DFT results

crystal, space group, system, theory, remark, ΔEf [eV]
Ag3Zn3Al, P6_3/m, "neutral Al-on-Zn antisite defect (AlZn), 28-atom supercell, elemental reference states", PET-OMAD-S (machine-learned potential), -, 0.05
Sr2Au3Ga6, P31m, "neutral missing Ga atom (VGa) (4-fold site), 33-atom supercell, elemental reference states", HSE06, doubtful: it includes the strain energy of another functional's geometry, 1.24
Sc4AuSeS2, P2/m, "neutral Sc vacancy (next to 1 Au, 3 S and 2 Se), 32-atom cell, from the pure elements", LDA, doubtful: it includes the strain energy of another functional's geometry, 2.21
La2AsSe, Pmmn, "neutral missing Se atom (VSe), 32-atom supercell, elemental reference states", HSE06, doubtful: it includes the strain energy of another functional's geometry, 4.87
La4SbN2, P2_1/m, "neutral missing La atom (VLa) (16-fold site), 28-atom supercell, elemental reference states", PET-OMAD-S (machine-learned potential), -, 1.50
MoCoPt14, P4/mmm, "neutral Pt vacancy (site 4 of 5), 32-atom cell, from the pure elements", r²SCAN, doubtful, 1.32
V3GaC2, P63/mmc, "neutral Ga vacancy, 48-atom cell, from the pure elements", PET-MAD-S 1.6 (machine-learned potential), -, 2.70
EuAg4In8, C2/m, "neutral In vacancy (site 2 of 4), 26-atom cell, from the pure elements", r²SCAN, doubtful: it includes the strain energy of another functional's geometry, 0.26
K3NaP2O6F2, P-3m1, "neutral native P interstitial (P_i), 42-atom supercell, elemental reference states", LDA, doubtful: it includes the strain energy of another functional's geometry, 3.62
ScGeSe, P4/nmm, "neutral missing Se atom (VSe), 24-atom supercell, elemental reference states", PBEsol, -, 2.24
Sr2MnS2F2, P-4m2, "neutral Mn-on-Sr antisite defect (MnSr), 28-atom supercell, elemental reference states", HSE06, doubtful: it includes the strain energy of another functional's geometry, 3.46
Pb2ZrTiO6, P4mm, "neutral missing O atom (VO) (next to 2 Ti), 30-atom supercell, elemental reference states", r²SCAN, -, 5.05